DFT results

Compound, Space group, Method, V/N [Å³ per atom]
MgAs2, I4122, HSE12s, 24